DFT results

I4/mmm NbGa3(001) on I4mm Pb2ZrTiO6(110) [perovskite (100)]; r2SCAN+rVV10 (remark: this method failed a lab check: work of separation); work of separation W_sep 1.31 J/m^2
R-3m MgAl2Se4(0001) on I41/a SrWO4(101); r2SCAN+rVV10; work of separation W_sep 0.26 J/m^2; d_min (film–substrate) 3.20 Å; interfacial dipole 0.14 eV
Pd5B2 (201) [C2/c]/Zr3GeO8 (103) [I-42m] interface; r2SCAN+rVV10 (remark: this method failed a lab check: work of separation); work of separation W_sep 2.15 J/m^2
AlN (10-10) [P63mc]/SrCaGe (100) [Pnma] interface; r2SCAN+rVV10; work of separation W_sep 1.68 J/m^2; d_min (film–substrate) 2.38 Å; interfacial dipole 1.20 eV
Pb(111) on MgO(001) (rock salt structure); r2SCAN+rVV10 (remark: this method failed a lab check: a work of adhesion's change between two substrates); work of separation W_sep 0.44 J/m^2; adhesion energy Wad (capped at twice the metal's surface energy) 0.44 J/m^2; Young contact angle θY 93 deg [observed: Pb on MgO: work of adhesion 0.57 J/m² ((100) face, solid metal particles, ultrahigh vacuum, adsorption calorimetry)]
TlAsS2 (001) [P21/c]/MoS2 (0001) [R3m] interface; r2SCAN+rVV10; work of separation W_sep 0.33 J/m^2; d_min (film–substrate) 3.23 Å; interfacial dipole -0.30 eV
ZnSiAs2 (110) [I-42d]/GaAs (110) [F-43m] interface; r2SCAN+rVV10; ideal work of separation 1.71 J/m^2; closest approach of atoms across the junction 2.39 Å; interfacial dipole 0.10 eV
I41/amd Mo2N(101) on Cmcm TiSi2(010); r2SCAN+rVV10; work of separation W_sep 4.60 J/m^2; d_min (film–substrate) 2.33 Å; work function of the film minus that of the substrate -1.52 eV